Task: estimate the PBE result for C substituting for N (site 2 of 4) in In3GaN4 (P3m1) (6.25% C).
Answer: lattice constant a 3.490 Å, lattice constant c 11.45 Å, mean distance from the doped site to its 4 nearest neighbours 2.177 Å and change in volume per atom 0.412 %

Q: What does r2SCAN give for OsS2 (Pnnm)?
A: The lattice constant a is 4.559 Å, the lattice constant b is 5.659 Å, the lattice constant c is 3.624 Å, the density is 9.034 g/cm³, the mean distance to the nearest neighbour is 2.325 Å and the shortest distance between two atoms is 2.318 Å.
As measured, OsS2 (cubic, Pa-3) has a density of 9.47 g/cm³.